La<sub>2</sub>PdGa<sub>10</sub>, (101) film, ~13 Å thick, indexed on the ordered crystal's axes, outermost Ga replaced by Al / GGA-PBEsol / ⟨d<sub>NN</sub>⟩ 2.628 Å / vertical height h between the lowest and highest atoms 12.45 Å / distance from a substituted site to the nearest host atom in the film 2.443 Å
Sr2CoTcO6 (I4/m), (100) surface, 5.5 Å film / N12 (remark: not the ground state) / largest single-site spin moment (m<sub>max</sub>) 2.260 μB
tetragonal La<sub>8</sub>Ge<sub>5</sub>As (I-4), neutral vacancy on the Ge sublattice (VGe) (site 2 of 2), 28-atom simulation cell / r²SCAN / electronic density of states near the Fermi level (within about 0.4 eV) 0.791 states/eV per atom
hexagonal MnNi<sub>3</sub> (P6<sub>3</sub>/mmc) / r²SCAN / electronic density of states near the Fermi level (within about 0.2 eV) 0.654 states/eV per atom / spin polarisation of the electronic states near the Fermi level -50.98 % / largest single-site spin moment (m<sub>max</sub>) 3.678 μB [measured: MnNi3 (Pm-3m): ordered moment = 3.2 μB (for Mn, ordered alloy)]
tetragonal CrIr<sub>2</sub>Rh(100) surface (I-4m2), film thickness 5.6 Å / r²SCAN+rVV10 / E<sub>vac</sub> − E<sub>F</sub> 5.01 eV
MgSc5Ni4 (P4/mmm) / BEEF-vdW (remark: doubtful: it includes the strain energy of another functional's geometry) / enthalpy of formation -0.42 eV atom⁻¹
monoclinic TaNb<sub>2</sub>Se<sub>6</sub>H<sub>3</sub> (Cm) / HSE06+D3 / volume 16.7 Å3/atom
IrCo, (010) film, about 8 Å thick ({0001} on the underlying hexagonal axes), with Ni for the outermost Co / GGA-PBEsol / electronic density of states near the Fermi level (within about 0.2 eV) 1.316 states/eV per atom / spin polarisation of the electronic states near the Fermi level -1.10 % / largest single-site spin moment (m<sub>max</sub>) 1.311 μB
BiInS3 (Pnma), (001) surface, 19.5 Å film / GGA-PBEsol / ionization energy 5.91 eV
RaAg2SiSe4 (I222) / HLE16 / harmonic average of the effective mass of holes over crystal directions 0.580 mₑ
AsO2 (Pnma), sheet, 1 layer / r²SCAN+D3(BJ) / calculated E<sub>gap</sub> 4.26 eV
tetragonal HfNbCN (P4mm), P on the N site (PN) (site 1 of 4), 25% P-doped / rev-vdW-DF2 / electronic density of states near the Fermi level (within about 0.4 eV) 0.349 states/eV per atom
trigonal K<sub>2</sub>CuIrH<sub>6</sub> (P-3m1) / vdW-DF3-opt1 / calculated smallest valence-to-conduction band gap at the same k-point 1.818 eV
tetragonal Pd<sub>9</sub>Al<sub>2</sub>Bi (P4/mmm), neutral Pd on the Al site (PdAl), 48-atom simulation cell, with respect to the elemental phases / r²SCAN / formation enthalpy 2.48 eV
alpha-disodium dichromate, S on the O site (SO) (site 1 of 7), 1 in every 28 substituted / PBE0 / calculated max. energy gap near E<sub>F</sub> 3.860 eV / calculated energy gap between occupied and unoccupied states 3.860 eV
orthorhombic Co<sub>2</sub>Pt (Pnma) / HSE03 (remark: doubtful: the cells may be in different spin or electronic states, so their differences needn't come from the stated change) / spin polarisation of the electronic states near the Fermi level -26.99 % / largest single-site spin moment (m<sub>max</sub>) 2.224 μB